* a-Al2O3-coated a-InGaZn4O7, mean line of the regular Al atoms inside the amorphous Al2O3 in a stack: PBEsol ΔSCF on HSE06 geometries (remark: one small model of the interface) Al 2p core-level binding energy referenced to the a-InGaZn4O7 VBM (calibrated against one experimental line) 73.05 eV
* W(110)/a-Al2O3/W(110) stack with 6.2 extra O atoms per nm², added Al atom (bonded to 1 O at 1.95 Å and 8 W at 2.65 to 3.18 Å; in the electrode's outer plane) at Al on W's site (in the electrode's outer plane) in a stack: r2SCAN ΔSCF (remark: atoms' shifts narrowly missed their lab check; one small model of the interface; the stack has a lower, rebuilt form; includes a wider rearrangement of the stack; the oxide's binding energies are probably too high) binding energy of the aluminum 2p core level from the Fermi energy, calibrated using one experimental line 72.84 eV
* pair of Pt(111) electrodes separated by amorphous Al2O3, Al atom (bonded to 6 O at 1.79 to 2.27 Å; 3.9 Å into the amorphous Al2O3 from the electrode's outer plane) in a stack: r2SCAN ΔSCF (remark: atoms' shifts narrowly missed their lab check; one small model of the interface; the oxide's binding energies are probably too high) binding energy of the aluminum 2p core level from the Fermi energy, calibrated using one experimental line 73.94 eV
* amorphous Al2O3 between Mo(110) electrodes with 6.2 more O per nm², Al atom (bonded to 4 O at 1.72 to 1.83 Å; 5.0 Å into the amorphous Al2O3 from the electrode's outer plane) in a stack: r2SCAN ΔSCF (remark: atoms' shifts narrowly missed their lab check; one small model of the interface; the stack has a lower, rebuilt form; the oxide's binding energies are probably too high) binding energy of the aluminum 2p core level from the Fermi energy, calibrated using one experimental line 75.23 eV
* a-HfO2 between two Ti3AlC(001) contacts, Al atom (bonded to 1 O at 1.83 Å and 6 Ti at 2.71 to 3.16 Å; in the electrode's outer plane) in a stack: PBEsol ΔSCF on r2SCAN geometries (remark: atoms' shifts narrowly missed their lab check; one small model of the interface; the stack's own moments are left out) binding energy of the aluminum 2p core level from the Fermi energy, calibrated using one experimental line 72.93 eV
* metal-insulator-metal stack (amorphous Al2O3, TiN(001) electrodes, O excess of 5.2 atoms/nm²), Al atom (bonded to 4 O at 1.72 to 1.92 Å; 2.7 Å from the defect's centre; 5.3 Å into the amorphous Al2O3 from the electrode's outer plane) at an O vacancy (3.8 Å into the amorphous Al2O3 from the electrode's outer plane) in a stack: PBEsol ΔSCF on r2SCAN geometries (remark: atoms' shifts narrowly missed their lab check; one small model of the interface; the stack has a lower, rebuilt form; the oxide's binding energies are probably too high) binding energy of the aluminum 2p core level from the Fermi energy, calibrated using one experimental line 75.14 eV
* a-Al2O3 on (-201)-oriented β-Ga2O3, mean line of the regular Al atoms inside the amorphous Al2O3 in a stack: r2SCAN ΔSCF on HSE06 geometries (remark: one small model of the interface; the glass has partly ordered) core-level Al 2p binding energy (from the valence band maximum of β-Ga2O3, calibrated to one measured line) 72.24 eV